| Compound | Case | Method | Remark | Result |
|---|---|---|---|---|
| H$_{3}$PO$_{4}$-mediated Si–N bond cleavage in the SiF$_{3}$-NHSiH$_{3}$ cluster model of SiN_x in water | no explicit water beyond the model, etchant concentration 1 mol·L⁻¹, associative mechanism | PBE0-D3(BJ)/SMD//B3LYP-D4 | this method missed its lab check; no saddle was found, so a constrained structure stands in for it | activation free energy from the separated reactants to the first transition state (Si–O bond formation) at 25 °C 29.7 kJ mol⁻¹ |
| splitting of the Si–F bond in Si(SiH$_{3}$)$_{3}$–F (a cluster mimicking Si after halogen-based etching) by molecular water under aqueous conditions | microsolvated by 6 additional waters, in pure water, associative channel | r²SCAN-D4/SMD//B3LYP-D4 | this method missed its lab check; in ωB97M-V/SMD it lies below a neighboring minimum, so is no barrier from that side | first transition-state free energy with respect to infinitely separated reactants (silicon–oxygen bond formation and hydrogen transfer, 25 °C) 47.8 kJ mol⁻¹ |